## a-InGaZnO$_{4}$ (cooling rate 270 K/ps), In atom (bonded to 4 O; 3.66 Å from the defect) at an O vacancy (charge +2; the missing O was bonded to 1 In, 1 Ga and 1 Zn; nearest metals In at 1.9 Å, Zn at 2.0 Å, Ga at 2.5 Å, Ga at 3.1 Å and Ga at 3.3 Å)
LAK on r2SCAN geometries results
remark: such values missed their lab check, which had only other elements; a learned potential made the glass
¹¹⁵In nuclear quadrupole coupling constant (C_Q): 276 MHz